DFT results

- Sc2YN3 [Pmmn, No. 59]: LMBJ (remark: doubtful) CBM effective mass 0.31 m_e
- MgGeSb2O8 [C2/m]: PBEsol CBM effective mass 0.29 m_e
- CsLaTi2O6 [C2/m]: HSE06 (remark: doubtful) CBM effective mass 1.15 m_e
- Li4NCl [R-3m, No. 166]: LDA CBM effective mass 0.41 m_e
- ordered K2S0.5Se0.5 [R-3m, No. 166]: EV93 CBM effective mass 0.39 m_e
- ordered CdGeAs0.5PSb0.5 [C2, No. 5]: r2SCAN CBM effective mass 0.04 m_e
- MgCdPtO4 [Imma, No. 74]: r2SCAN+D3(BJ)-ATM CBM effective mass 0.46 m_e
- Cs2HgS2 [I4/mmm]: r2SCAN CBM effective mass 0.52 m_e
- ordered Ta0.5Nb0.5AsO5 [Amm2, No. 38]: PBEsol (remark: doubtful) CBM effective mass 0.91 m_e
- Li2ZrSe3 [C2/m, No. 12]: LDA CBM effective mass 0.52 m_e
- Ba2NiPdO6 [P-3m1, No. 164]: TASK CBM effective mass 3.21 m_e
- PbSnSeS [C2/m, No. 12]: HSE06 (remark: doubtful: the gap is so narrow that the bands may be inverted) CBM effective mass 0.11 m_e
- ordered In0.5Al1.5PBi [Amm2, No. 38]: HSE06 CBM effective mass 0.09 m_e
- Ca3MgAsSe2Cl [Immm]: r2SCAN (remark: doubtful) CBM effective mass 0.34 m_e
- V2RuNiSn2 [I-42d, No. 122]: r2SCAN+rVV10 (remark: doubtful: the gap is so narrow that the bands may be inverted) CBM effective mass 1.20 m_e
- SrCdO2 [R-3m, No. 166]: LDA CBM effective mass 0.27 m_e
- Lu2BiSbO6 [R3]: PBEsol CBM effective mass 0.73 m_e
- Cs2Na3LiAs2 [Pm]: LDA CBM effective mass 0.11 m_e
- Cd5ZnSe4Te2 [P3m1]: r2SCAN CBM effective mass 0.09 m_e
- CuInGa4Se8 [P-42m, No. 111]: PBEsol CBM effective mass 0.08 m_e
- Cs3La3TeS5 [Cm, No. 8]: r2SCAN (remark: doubtful) CBM effective mass 0.78 m_e
- LaSH [P6_3/mmc, No. 194]: MVS CBM effective mass 0.42 m_e
- ordered Mg0.25Cd0.75S0.5Se0.5 [Pm, No. 6]: SCAN+rVV10 CBM effective mass 0.15 m_e
- CuMn2InTe4 [I-42m, No. 121]: PBEsol+U CBM effective mass 0.16 m_e
- CaAl2Se4 [I-4, No. 82]: PBEsol CBM effective mass 0.24 m_e
- Li2CdSiS2Te2 [Fmm2, No. 42]: r2SCAN (remark: doubtful) CBM effective mass 0.30 m_e
- Mg5S3SeTe [Imm2]: HSE06 CBM effective mass 0.27 m_e
- Cd3HgS2Se2 [Pmm2]: r2SCAN CBM effective mass 0.08 m_e
- Ga2Al2BP5 [R3m, No. 160]: mBJ CBM effective mass 0.27 m_e
- Cd3BeS2Se2 [R3m, No. 160]: r2SCAN CBM effective mass 0.16 m_e
- Hf2GeN4 [P-3m1, No. 164]: PBEsol CBM effective mass 0.23 m_e
- SrMoS4 [I41/a]: LDA+U CBM effective mass 1.03 m_e